[DFT (PBEsol)] trigonal As₃GaIn₂ (space group No. 156), (112̄0) face, d_slab = 6.3 Å: mean distance to the nearest neighbour = 2.541 Å, distance between the film's outermost nuclei = 4.847 Å, shortest distance between two atoms = 2.437 Å
[DFT (PBE)] rhombohedral ordered In₀.₅Al₀.₅P₀.₅Sb₀.₅ (space group No. 160), (112̄0) face, d_slab = 8.5 Å: calculated band gap = 1.15 eV
[DFT (PBEsol)] MnP-type CrP (space group Pnma), (001) surface, 11.9 Å film (remark: doubtful): density of states within about 0.2 eV of the Fermi level = 1.095 states/eV per atom
[DFT (PBE)] hexagonal MoS₂TaTe₂ (space group No. 187), neutral O at an interstitial site (Oᵢ), 24-atom cell, chemical potentials of the pure elements (remark: doubtful: it includes the strain energy of another functional's geometry): formation energy = -0.30 eV
[WC] rhombohedral ordered AgAl₀.₇₅Ga₀.₂₅O₂ (space group No. 166): volume = 11.4 Å³ per atom
[AM05] β-silicon nitride (space group No. 176), (0001) face, d_slab = 5.8 Å: electron affinity = 3.76 eV; vs experiment: Si3N4 (amorphous): electron affinity 2 eV
[GFN1-xTB (tight binding)] orthorhombic ordered WS₁.₅Se₀.₅ (space group No. 25), neutral S-on-Se antisite (S_Se), supercell size: 24 atoms: calculated widest gap near the Fermi level = 1.632 eV, calculated gap between filled and empty levels = 1.632 eV
[rVV10] tetragonal CuO₂Sn (space group No. 99), two-dimensional crystal, 2L (remark: doubtful): mean spacing of the layers = 4.416 Å
[GLLB-SC] tetragonal ordered Hf₀.₅Ti₀.₅O₂ (space group No. 119) (remark: doubtful): hole mass (harmonic mean over directions) = 3.449 m_e
[DFT (PBEsol)] monoclinic ordered In₀.₂Al₀.₃Ga₀.₅N (space group No. 6): volume = 9.7 Å³ per atom
[PET-MAD-S 1.6+D3(BJ) (machine-learned potential)] orthorhombic ordered InSe₀.₇₅S₀.₂₅ (space group No. 31): shear modulus (Hill average) = 15.33 GPa, Young's modulus (Hill average) = 39.19 GPa, Poisson's ratio (Hill average) = 0.278
[r2SCAN meta-GGA] orthorhombic CrN₅Ti₂Zr₂ (space group No. 71), (010) face, d_slab = 8.7 Å: work function = 2.74 eV
[mBJ] monoclinic As₄GaIn₅Sb₂ (space group No. 6) (remark: doubtful: so small a gap may close between the k-points): calculated band gap = 0.09 eV
[PBE+D3(BJ)] rhombohedral Se₂SnZn (space group No. 160), two-dimensional crystal, 2L (remark: doubtful): electron affinity = 3.99 eV
[PET-MAD-S 1.6 (machine-learned potential)] monoclinic CaHfRb₂Se₄ (space group No. 12), (010) face, d_slab = 10.1 Å: surface energy = 0.48 J/m²
[PBE+D3(BJ)] 3R-niobium diselenide, two-dimensional crystal, 4L: cleavage energy = 0.64 J/m²
[DFT-LDA] BiInSe3, Ca substituting for In in a sheet, under -0.8% of biaxial strain in its plane, 1 in 7 (remark: doubtful): work function = 6.49 eV
[DFT (PBE)] tetragonal bismuth oxyselenide (space group No. 139), (101) face, d_slab = 7.4 Å: electron affinity = 2.77 eV
[DFT (PBEsol)] ZrOs2 (space group P63/mmc), Sc substituting for Zr, 1 in 12: substitution energy = 0.10 eV
[DFT-LDA] cubic ordered GaSb₀.₂₅As₀.₇₅ (space group No. 215): transverse speed of sound in a polycrystal = 2.730 km/s, elastic Debye temperature = 315.1 K
[DFT (PBEsol)] hexagonal tantalum carbide (space group No. 194), neutral Ta interstitial (Taᵢ), in the carbon-rich limit, using a cell of 32 atoms (remark: doubtful: it includes the strain energy of another functional's geometry): formation energy = 5.37 eV
[PBE+D3(BJ)] Ga4Se3S (space group P3m1), P substituting for Se (site 2 of 3), 1 in 12 (remark: doubtful): net spin moment of the cell = 0.221 μB, largest spin moment on one atom = 0.028 μB
[r2SCAN meta-GGA] trigonal C₂PdRb₂ (space group No. 164) (remark: doubtful: it includes the strain energy of another functional's geometry): formation energy = -0.09 eV per atom
[rev-vdW-DF2] MnP2SnS6 (space group C2), sheet, 1 layer: ionization energy = 5.69 eV
[PET-OMAD-S (machine-learned potential)] orthorhombic AgIrRu₂ (space group No. 47) (remark: without LO-TO splitting): highest zone-center phonon = 222 cm⁻¹
[r2SCAN meta-GGA] Li4Co3OF8 (space group Cm), Mn substituting for Co (site 2 of 3), 1 in 9 (remark: doubtful): largest spin moment on one atom = 3.301 μB
[rSCAN] tetragonal tungsten(VI) oxide (space group No. 129) (remark: doubtful: it includes the strain energy of another functional's geometry): formation energy = -2.32 eV per atom; vs experiment: WO3 (yellow, P21/c): formation enthalpy -200.8 kcal/mol (298 K)
[DFT (PBEsol)] LaMn2Ir2As12 (space group C2/m): formation energy = -0.44 eV per atom
[DFT (PBEsol)] rhombohedral BrCu₂Se (space group No. 160), S on the Br site (S_Br), substituted fraction x = 1/7: substitution energy = 0.23 eV
[DFT-LDA] CdSiO3 (space group C2/m), (100) surface, 6.7 Å film: ionization energy = 7.41 eV
[DFT (PBEsol)] orthorhombic Ir₂O₈TiW (space group No. 71), (010) face, d_slab = 9.7 Å: calculated band gap = 0.00 eV
[MACE-MPA-0 (machine-learned potential)] akimotoite (magnesium metasilicate) (space group No. 148), Sn on the Mg site (Sn_Mg), substituted fraction x = 1/14: substitution energy = 5.94 eV